First-principles data

| Formula | Symmetry | Method | Remark | Mixing enthalpy with respect to P-4m2 SiGeC2 and P-4m2 SnGeC2 [meV per atom] |
|---|---|---|---|---|
| Sn3SiGe4C8 | Fmm2, no. 42 | r2SCAN+D3(BJ)-ATM | doubtful: it includes the strain energy of another functional's geometry | 6.979 |